First-principles data

Q: What does OFR2 give for Ba2TaO4 (space group I4/mmm) (at 4 GPa)?
A: The DOS within ~0.2 eV of EF is 0.297 states/eV per atom.

Task: estimate the r2SCAN result for Pd2Te2SeS (space group Pm).
Answer: DOS within ~0.2 eV of EF 0.416 states/eV per atom, isotropically averaged Drude plasma energy 4.063 eV and ρ0λ averaged over transport directions 18.25 10⁻¹⁶ Ω m²

Task: estimate the rev-vdW-DF2 result for Ru (+2% uniaxial strain parallel to [1-100]).
Answer: DOS within ~0.2 eV of EF 0.830 states/eV per atom, mean Fermi velocity ⟨vF⟩ 6.364 10⁵ m/s, strain energy per atom 8.311 meV atom⁻¹ and applied uniaxial stress (σ > 0 for tension) 9.395 GPa

Task: estimate the PBEsol result for MoB3 (space group R-3m).
Answer: DOS within ~0.2 eV of EF 0.120 states/eV per atom

Q: What does PBEsol+SOC give for RuFeO3 (space group Amm2) (remark: not the ground state)?
A: The DOS within ~0.2 eV of EF is 0.760 states/eV per atom, the highest spin moment of any atom is 3.193 μB and the maximum absolute m_orb over all atomic sites is 0.091 μB.

Q: What does r2SCAN give for ZrMo3Ge2 (space group I4mm) (lattice fixed to that of ZrTi3Ge2)?
A: The DOS within ~0.2 eV of EF is 0.847 states/eV per atom, the isotropically averaged Drude plasma energy is 4.339 eV, the Drude ħω_p (ab-plane component) is 4.282 eV, the ωp ∥ c is 4.452 eV, the ρ0λ averaged over transport directions is 10.59 10⁻¹⁶ Ω m² and the (ρλ)_ab is 10.61 10⁻¹⁶ Ω m².

Task: estimate the HSE06 result for InSnBi (space group F-43m) (on the lattice of AgSnBi).
Answer: DOS within ~0.2 eV of EF 0.486 states/eV per atom and mean Fermi velocity ⟨vF⟩ 13.51 10⁵ m/s

Q: What does HSE06 give for PdSb2 (space group Pnnm) (+2.4% [010] uniaxial strain, lateral dimensions fixed)?
A: The DOS within ~0.2 eV of EF is 0.380 states/eV per atom, the strain energy per atom is 7.957 meV atom⁻¹ and the applied uniaxial stress (σ > 0 for tension) is 4.059 GPa.

Q: What does r2SCAN+rVV10 give for MnNi3Ga2 (space group P-3m1) (under biaxial strain of +0.75% in the (0001) plane)?
A: The DOS within ~0.2 eV of EF is 0.589 states/eV per atom, the spin polarisation near the Fermi level is -30.24 %, the highest spin moment of any atom is 3.791 μB, the strain energy per atom is 1.567 meV atom⁻¹ and the mean in-plane stress (negative in compression) is 2.707 GPa.

Q: What does LDA give for AgGaSi5 (space group P4/mmm) (lattice fixed to that of AgGaAl5)?
A: The DOS within ~0.2 eV of EF is 0.397 states/eV per atom.

Task: estimate the HSE06 result for BaPd2Sb (space group R-3m).
Answer: DOS within ~0.2 eV of EF 0.411 states/eV per atom and mean Fermi velocity ⟨vF⟩ 6.029 10⁵ m/s

Task: estimate the HSE06 result for Ta3In (space group P4/mmm).
Answer: DOS within ~0.2 eV of EF 0.425 states/eV per atom and mean Fermi velocity ⟨vF⟩ 4.366 10⁵ m/s